At the r²SCAN+rVV10 level, Mg3 O6 Te1 (#148) shows a Wad on Ag(111) (r²SCAN+rVV10) of 1.40 J/m2, an Ag(111) interface energy σ_int from r2SCAN+rVV10 of 1.65 J/m2 and a r2SCAN+rVV10 wetting ratio with Ag(111) of 0.60.
At the r²SCAN+rVV10 level, Ga1 La3 O6 (#36) shows a Wad on Ag(111) (r²SCAN+rVV10) of 0.71 J/m2, an Ag(111) interface energy σ_int from r2SCAN+rVV10 of 1.52 J/m2 and a r2SCAN+rVV10 wetting ratio with Ag(111) of 0.30.
According to r²SCAN+rVV10, Mg2ZnAs2 (P3m1) has a Wad on Ag(111) (r²SCAN+rVV10) of 1.13 J/m2 and a r2SCAN+rVV10 wetting ratio with Ag(111) of 0.48.
According to r²SCAN+rVV10, Ca2(CO3)F2 (Pbcn) has a Wad on Ag(111) (r²SCAN+rVV10) of 0.52 J/m2.
At the r²SCAN+rVV10 level, Au2 Ba1 Ge1 Se4 (#23) shows a Wad on Ag(111) (r²SCAN+rVV10) of 0.82 J/m2, an Ag(111) interface energy σ_int from r2SCAN+rVV10 of 0.66 J/m2 and a r2SCAN+rVV10 wetting ratio with Ag(111) of 0.35.
At the r²SCAN+rVV10 level, ordered Hf0.75Ti0.25O2 (#2) shows a Wad on Ag(111) (r²SCAN+rVV10) of 0.63 J/m2, an Ag(111) interface energy σ_int from r2SCAN+rVV10 of 2.26 J/m2 and a r2SCAN+rVV10 wetting ratio with Ag(111) of 0.27.
At the r²SCAN+rVV10 level, perovskite SrHfS3 (Pnma) shows a Wad on Ag(111) (r²SCAN+rVV10) of 0.78 J/m2, an Ag(111) interface energy σ_int from r2SCAN+rVV10 of 1.22 J/m2 and a r2SCAN+rVV10 wetting ratio with Ag(111) of 0.33.
According to r²SCAN+rVV10, Ca1 O1 has a Wad on Ag(111) (r²SCAN+rVV10) of 0.73 J/m2, an Ag(111) interface energy σ_int from r2SCAN+rVV10 of 1.38 J/m2 and a r2SCAN+rVV10 wetting ratio with Ag(111) of 0.31.